With r2SCAN+U, we obtain for AgNi2RuO6 [R3] an electrons per atom (filled shells, Ag 4d) of 9.3, a band centre from the valence band top (filled shells, Ag 4d) of -3.79 eV, an electrons per atom (filled shells, Ni 3d) of 8.2, a band centre from the valence band top (filled shells, Ni 3d) of -2.98 eV, an electrons per atom (filled shells, Ru 4d) of 5.6 and a band centre from the valence band top (filled shells, Ru 4d) of -4.41 eV.
With DFT-r2SCAN, we obtain for Ta2CoRhSn2 [Pm, monoclinic] an electrons per atom (filled shells, Sn 5s) of 1.3, a band centre from the valence band top (filled shells, Sn 5s) of -7.84 eV, an electrons per atom (filled shells, Sn 5p) of 3.0 and a band centre from the valence band top (filled shells, Sn 5p) of -2.84 eV.
Calculations on ZrNiPdGa [F-43m, cubic] with DFT-r2SCAN yield an electrons per atom (filled shells, Zr 4d) of 3.0, a band centre from the Fermi level (filled shells, Zr 4d) of -2.94 eV, an electrons per atom (filled shells, Ni 3d) of 8.9, a band centre from the Fermi level (filled shells, Ni 3d) of -1.90 eV, an electrons per atom (filled shells, Pd 4d) of 9.2 and a band centre from the Fermi level (filled shells, Pd 4d) of -4.00 eV.
Calculations on V2O3F3 [P1, triclinic] with r2SCAN+U yield an electrons per atom (filled shells, V 3d) of 2.8, a band centre from the valence band top (filled shells, V 3d) of -4.18 eV, an electrons per atom (filled shells, O 2p) of 4.6, a band centre from the valence band top (filled shells, O 2p) of -3.58 eV, an electrons per atom (filled shells, F 2p) of 5.6 and a band centre from the valence band top (filled shells, F 2p) of -4.68 eV.
With DFT-r2SCAN, we obtain for NaAmO2 [I41/amd] an electrons per atom (filled shells, Am 6d) of 1.3, a band centre from the Fermi level (filled shells, Am 6d) of -4.59 eV, an electrons per atom (filled shells, Am 5f) of 6.3, a band centre from the Fermi level (filled shells, Am 5f) of -0.84 eV, an electrons per atom (filled shells, O 2p) of 4.9 and a band centre from the Fermi level (filled shells, O 2p) of -4.14 eV.
Calculations on LaZnInSe3 [Cmcm, orthorhombic] with r2SCAN+rVV10 yield an electrons per atom (filled shells, La 5d) of 1.8, an electrons per atom (filled shells, La 4f) of 0.2, a band centre from the valence band top (filled shells, La 4f) of -1.57 eV, an electrons per atom (filled shells, Zn 3d) of 10, a band centre from the valence band top (filled shells, Zn 3d) of -7.06 eV and an electrons per atom (filled shells, In 5s) of 1.9.
With r2SCAN+rVV10, we obtain for La2OBr3 [C2/m, monoclinic] an electrons per atom (filled shells, Br 4p) of 5.3 and a band centre from the valence band top (filled shells, Br 4p) of -4.54 eV.
With DFT-r2SCAN, we obtain for Y2Ni4SbAs3 [P-4m2, tetragonal] an electrons per atom (filled shells, Sb 5p) of 3.4, a band centre from the Fermi level (filled shells, Sb 5p) of -4.64 eV, an electrons per atom (filled shells, As 4s) of 1.6, a band centre from the Fermi level (filled shells, As 4s) of -12.06 eV, an electrons per atom (filled shells, As 4p) of 3.8 and a band centre from the Fermi level (filled shells, As 4p) of -4.53 eV.
With r2SCAN+rVV10, we obtain for Cs2Ag2PdBr6 [C2/m, monoclinic] an electrons per atom (filled shells, Cs 5p) of 6.0, a band centre from the valence band top (filled shells, Cs 5p) of -7.20 eV, an electrons per atom (filled shells, Ag 4d) of 9.9, a band centre from the valence band top (filled shells, Ag 4d) of -2.42 eV, an electrons per atom (filled shells, Pd 4d) of 8.9 and a band centre from the valence band top (filled shells, Pd 4d) of -2.00 eV.
With r2SCAN+rVV10, we obtain for NaAg2Bi3Se6 [C2/m, monoclinic] an electrons per atom (filled shells, Ag 4d) of 9.9, a band centre from the valence band top (filled shells, Ag 4d) of -3.48 eV, an electrons per atom (filled shells, Bi 6s) of 2.0, a band centre from the valence band top (filled shells, Bi 6s) of -10.53 eV, an electrons per atom (filled shells, Bi 6p) of 2.3 and an electrons per atom (filled shells, Se 4p) of 4.7.
With DFT-r2SCAN, we obtain for CeAc4N5 [I4, tetragonal] an electrons per atom (filled shells, Ce 5d) of 1.5, a band centre from the Fermi level (filled shells, Ce 5d) of -2.79 eV, an electrons per atom (filled shells, Ce 4f) of 1.0, a band centre from the Fermi level (filled shells, Ce 4f) of -0.70 eV, an electrons per atom (filled shells, Ac 6d) of 1.3 and a band centre from the Fermi level (filled shells, Ac 6d) of -2.71 eV.
Calculations on YCrB4-type YbAlB4 with DFT-r2SCAN yield an electrons per atom (filled shells, Yb 5d) of 2.0, a band centre from the Fermi level (filled shells, Yb 5d) of -5.13 eV, an electrons per atom (filled shells, Yb 4f) of 13.6, a band centre from the Fermi level (filled shells, Yb 4f) of -0.47 eV, an electrons per atom (filled shells, Al 3p) of 1.5 and a band centre from the Fermi level (filled shells, Al 3p) of -6.47 eV.
Calculations on TiNi14Ga [P4/mmm, tetragonal] with DFT-r2SCAN yield an electrons per atom (filled shells, Ga 4p) of 2.7 and a band centre from the Fermi level (filled shells, Ga 4p) of -4.46 eV.
Calculations on TaVS4 [P2/m, monoclinic] with r2SCAN+rVV10 yield an electrons per atom (filled shells, Ta 5d) of 3.6, an electrons per atom (filled shells, V 3d) of 3.7, a band centre from the Fermi level (filled shells, V 3d) of -2.38 eV, an electrons per atom (filled shells, S 3p) of 4.5 and a band centre from the Fermi level (filled shells, S 3p) of -3.40 eV.
With r2SCAN+rVV10, we obtain for C21H12ClN3O [P-1] an electrons per atom (filled shells, C 2p) of 2.6, a band centre from the valence band top (filled shells, C 2p) of -5.11 eV, an electrons per atom (filled shells, H 1s) of 0.7, a band centre from the valence band top (filled shells, H 1s) of -6.07 eV, an electrons per atom (filled shells, O 2p) of 4.0 and a band centre from the valence band top (filled shells, O 2p) of -5.33 eV.
Calculations on CaGaB3O7 [Cmme] with DFT-r2SCAN yield an electrons per atom (filled shells, O 2p) of 5.0 and a band centre from the valence band top (filled shells, O 2p) of -3.10 eV.
Calculations on Na2H4Te2O7 [P-1] with DFT-r2SCAN yield an electrons per atom (filled shells, H 1s) of 0.4, a band centre from the valence band top (filled shells, H 1s) of -6.78 eV, an electrons per atom (filled shells, Te 5s) of 1.3, a band centre from the valence band top (filled shells, Te 5s) of -8.02 eV, an electrons per atom (filled shells, Te 5p) of 2.0 and a band centre from the valence band top (filled shells, Te 5p) of -3.82 eV.
With DFT-r2SCAN, we obtain for RbKHF [R3m, rhombohedral] an electrons per atom (filled shells, Rb 4p) of 6.0, a band centre from the valence band top (filled shells, Rb 4p) of -10.26 eV, an electrons per atom (filled shells, K 3p) of 6.0, a band centre from the valence band top (filled shells, K 3p) of -12.76 eV, an electrons per atom (filled shells, H 1s) of 1.6 and a band centre from the valence band top (filled shells, H 1s) of -0.23 eV.
With r2SCAN+rVV10, we obtain for Sr3Au4Sb4 [Immm, orthorhombic] an electrons per atom (filled shells, Au 5d) of 9.7, a band centre from the Fermi level (filled shells, Au 5d) of -4.82 eV, an electrons per atom (filled shells, Sb 5s) of 1.8, a band centre from the Fermi level (filled shells, Sb 5s) of -9.39 eV, an electrons per atom (filled shells, Sb 5p) of 4.0 and a band centre from the Fermi level (filled shells, Sb 5p) of -3.09 eV.
With DFT-r2SCAN, we obtain for Nb2NiSn [P4/mmm] an electrons per atom (filled shells, Sn 5p) of 2.9 and a band centre from the Fermi level (filled shells, Sn 5p) of -3.62 eV.
Calculations on Cu2Au4AlSb [R-3m, rhombohedral] with DFT-r2SCAN yield an electrons per atom (filled shells, Sb 5s) of 1.9, a band centre from the Fermi level (filled shells, Sb 5s) of -9.37 eV, an electrons per atom (filled shells, Sb 5p) of 3.6 and a band centre from the Fermi level (filled shells, Sb 5p) of -3.72 eV.
With r2SCAN+rVV10, we obtain for Ba3AsP [P21/c] an electrons per atom (filled shells, P 3p) of 4.9 and a band centre from the valence band top (filled shells, P 3p) of -1.50 eV.
With DFT-r2SCAN, we obtain for La3RhSn3Ge2 [P-62m, hexagonal] an electrons per atom (filled shells, Ge 4p) of 2.7 and a band centre from the Fermi level (filled shells, Ge 4p) of -2.48 eV.
Calculations on Ba3GaAs3 [Pnma, orthorhombic] with r2SCAN+rVV10 yield an electrons per atom (filled shells, Ba 5p) of 6.0, a band centre from the valence band top (filled shells, Ba 5p) of -13.19 eV, an electrons per atom (filled shells, Ga 4s) of 1.1, a band centre from the valence band top (filled shells, Ga 4s) of -6.72 eV, an electrons per atom (filled shells, Ga 4p) of 2.1 and an electrons per atom (filled shells, As 4s) of 1.7.
With r2SCAN+rVV10, we obtain for La8NTe3S3 [R-3m] an electrons per atom (filled shells, Te 5s) of 1.6, a band centre from the Fermi level (filled shells, Te 5s) of -11.96 eV, an electrons per atom (filled shells, Te 5p) of 4.4, a band centre from the Fermi level (filled shells, Te 5p) of -3.65 eV, an electrons per atom (filled shells, S 3p) of 4.4 and a band centre from the Fermi level (filled shells, S 3p) of -4.69 eV.
Calculations on RhPt2Ag [P4/mmm] with DFT-r2SCAN yield an electrons per atom (filled shells, Rh 4d) of 8.1, a band centre from the Fermi level (filled shells, Rh 4d) of -2.89 eV, an electrons per atom (filled shells, Pt 5d) of 9.0, a band centre from the Fermi level (filled shells, Pt 5d) of -3.16 eV, an electrons per atom (filled shells, Ag 4d) of 9.8 and a band centre from the Fermi level (filled shells, Ag 4d) of -4.42 eV.
With DFT-r2SCAN, we obtain for Mn6Co5Ge [Cmmm, orthorhombic] an electrons per atom (filled shells, Mn 3d) of 5.8, a band centre from the Fermi level (filled shells, Mn 3d) of -2.14 eV, an electrons per atom (filled shells, Co 3d) of 7.8, a band centre from the Fermi level (filled shells, Co 3d) of -1.89 eV, an electrons per atom (filled shells, Ge 4s) of 1.5 and a band centre from the Fermi level (filled shells, Ge 4s) of -9.77 eV.
Calculations on VBO4 [P-1, triclinic] with DFT-r2SCAN yield an electrons per atom (filled shells, V 3d) of 2.9, a band centre from the valence band top (filled shells, V 3d) of -3.51 eV, an electrons per atom (filled shells, B 2p) of 0.9, a band centre from the valence band top (filled shells, B 2p) of -5.26 eV, an electrons per atom (filled shells, O 2p) of 4.8 and a band centre from the valence band top (filled shells, O 2p) of -2.71 eV.
With DFT-r2SCAN, we obtain for Ba2BiRuO6 [Fm-3m] an electrons per atom (filled shells, Ru 4d) of 5.5, a band centre from the valence band top (filled shells, Ru 4d) of -4.53 eV, an electrons per atom (filled shells, O 2p) of 5.0 and a band centre from the valence band top (filled shells, O 2p) of -3.12 eV.
Calculations on C8H2I3NO4Pb [P31, trigonal] with r2SCAN+rVV10 yield an electrons per atom (filled shells, I 5p) of 4.9 and a band centre from the valence band top (filled shells, I 5p) of -2.33 eV.
Calculations on K3PrBi2Se6 [C2/m, monoclinic] with r2SCAN+rVV10 yield an electrons per atom (filled shells, K 3p) of 6.0, a band centre from the valence band top (filled shells, K 3p) of -13.11 eV, an electrons per atom (filled shells, Pr 5d) of 1.8, an electrons per atom (filled shells, Bi 6s) of 2.0, a band centre from the valence band top (filled shells, Bi 6s) of -9.68 eV and an electrons per atom (filled shells, Bi 6p) of 2.2.
Calculations on C12H16N2O12 [P-1, triclinic] with r2SCAN+rVV10 yield an electrons per atom (filled shells, N 2p) of 3.5 and a band centre from the valence band top (filled shells, N 2p) of -4.50 eV.